First-principles data

formula, system, functional, remark, Δz between the facing atomic planes of layers 1 and 2 (bottom layer = 1) [angstrom], Δz between the facing atomic planes of layers 2 and 3 (bottom layer = 1) [angstrom], Δz between the facing atomic planes of layers 3 and 4 (bottom layer = 1) [angstrom], Δz between the facing atomic planes of layers 4 and 5 (bottom layer = 1) [angstrom]
AbA/BcB/AbA/CaC/AbA-stacked 5-layer MoSe2, "stacking notation starts at the bottom, capitals mark anions", r2SCAN+rVV10, -, 3.251, 3.244, 3.245, 3.251
5-layer stack of H-MoTe2 in AbA BcB AbA CaC AbA stacking, "stacking notation starts at the bottom, capitals mark anions", rev-vdW-DF2, not checked against measurements; sensitive to the choice of valence shells, 3.441, 3.443, 3.444, 3.444